{"formula": "Ag2YTe2F", "sg": "Cmmm", "xc": "DFT-PBEsol", "formation enthalpy [eV atom⁻¹]": -1.11}
{"formula": "Ba2ErNi3O8", "sg": "P4/mmm", "xc": "PBE+U", "formation enthalpy [eV atom⁻¹]": -2.12}
{"formula": "rhombohedral ordered LiTa0.5Nb0.5O3", "sg": "R-3", "case": "+3.6% biaxial strain in the (0001) plane", "xc": "PBE0@PBE", "calculated direct band gap [eV]": 5.256}
{"formula": "KNaF2", "sg": "R-3m", "xc": "r2SCAN+D3(BJ)", "calculated direct band gap [eV]": 7.115}
{"formula": "monoclinic ordered ZnSn0.5Ge0.5O3", "sg": "C2/m", "case": "+1% uniaxial strain along [001]", "xc": "DFT-r2SCAN", "cell volume per atom [Å3/atom]": 11.5}
{"formula": "CdI2-type cobaltous bromide", "case": "spins alternating (10-11) planes", "xc": "rev-vdW-DF2", "total magnetic moment per atom [μB/atom]": 0.00}
{"formula": "cubic barium zirconium oxide", "xc": "DFT-PBE", "remark": "doubtful", "hole conductivity effective mass (directional harmonic mean) [mₑ]": 1.253}
{"formula": "orthorhombic MoTaHf2Si4", "sg": "Pmm2", "xc": "DFT-r2SCAN", "remark": "doubtful: it relaxed to a cell whose proportions differ from the given one's by over 8%", "cell volume per atom [Å3/atom]": 16.5}
{"formula": "rhombohedral ordered Ge1.5Si1.5N4", "sg": "R3", "case": "-3.6% uniaxial strain along [0001]", "xc": "PBEsol+D3(BJ)", "remark": "doubtful", "hole conductivity effective mass (directional harmonic mean) [mₑ]": 1.250}
{"formula": "β-tridymite SiO2", "sg": "P63/mmc", "case": "-1% biaxial strain in the (11-20) plane", "xc": "DFT-PBE", "mean in-plane normal stress in the tension-positive convention [GPa]": -2.197}
{"formula": "orthorhombic silicon(IV) sulfide", "sg": "Ibam", "xc": "DFT (LDA)", "calculated direct band gap [eV]": 2.793}
{"formula": "hexagonal Ge3As4", "sg": "P63", "xc": "DFT-PBE", "density of electronic states g(E) within roughly 0.4 eV on either side of the Fermi level [states/eV per atom]": 0.146}
{"formula": "zincblende zinc monoxide", "case": "+0.8% uniaxial strain along [111]", "xc": "PET-MAD-S 1.6+D3(BJ) (machine-learned potential)", "E(ε) − E(0) [meV/atom]": 0.376, "tension-positive uniaxial stress [GPa]": 1.345}
{"formula": "tetragonal Co3Ru3MoTi", "sg": "P4mm", "xc": "DFT-PBEsol", "formation enthalpy [eV atom⁻¹]": -0.13}
{"formula": "orthorhombic Ni3Co2Tb", "sg": "Cmmm", "xc": "DFT-PBEsol", "total magnetic moment per atom [μB/atom]": 1.61}
{"formula": "WSSe", "case": "nanosheet, -1% biaxial strain in its plane", "xc": "SevenNet-0 (machine-learned potential)", "wavenumber of the lowest-lying optical phonon at the Brillouin zone centre (negative if imaginary) [1/cm]": 131.8}